First-principles data

## (010) Sn$_{2}$In$_{2}$Ag$_{5}$ surface (P-1), 5.1 Å thick layer
DFT (PBEsol) results
surface energy: 0.6 J/m^2

## (001) CuHf$_{2}$Ge surface (P2$_{1}$/m), 14.0 Å thick layer
r2SCAN meta-GGA results
surface energy: 2.3 J/m^2

## Ti2Se (C2/m), (100) surface, 13.7 Å film
PET-OMat-S (machine-learned potential) results
surface energy: 0.8 J/m^2

## CaAl2Si2-type BaMg2As2 (P-3m1), (11-20) surface, 13.4 Å film
HSE12s+SOC results
remark: doubtful: it includes the strain energy of another functional's geometry
surface energy: 0.7 J/m^2

## (100) VAg$_{2}$KO$_{4}$ surface (I-42m), 14.5 Å thick layer
r²SCAN+D3(BJ)-ATM results
surface energy: 0.5 J/m^2

## (001) Cu$_{6}$PdPt$_{5}$ surface (P2/m), 6.5 Å thick layer
HSE06 hybrid DFT results
remark: doubtful: it includes the strain energy of another functional's geometry
surface energy: 1.4 J/m^2

## (10-10) Cu$_{4}$Ti$_{3}$Si$_{2}$ surface (P-62m), 15.7 Å thick layer
PET-MAD-S 1.6 (machine-learned potential) results
surface energy: 2.4 J/m^2

## (010) HgCsFCl$_{2}$ surface (P2$_{1}$/m), 6.7 Å thick layer
SevenNet-l3i5 (machine-learned potential) results
remark: doubtful: the cells may differ in a second way, such as a distortion that only some of them made, so their differences needn't come from the stated change
surface energy: 0.1 J/m^2